At the GGA-PBEsol level, Mg4CaBaP4 (No. 65) shows a cell volume per atom of 22.1 Å³ per atom.